[r2SCAN] Ti diffusion along the Σ7 (0001) twist grain boundary in hcp Ru (remark: this method missed its lab check): energy of the segregated solute minus that at its most stable site in bulk Ru = -0.37 eV
[r2SCAN] C diffusion along the coincidence interface of Ru(0001) with β-Si3N4(0001), 25:3 lattice match, 30° rotation, strains of 2.6% and 2.6% in Si₃N₄ (remark: this method missed its lab check; an idealized interface): energy of the segregated solute minus that at its most stable site in bulk Ru = -1.26 eV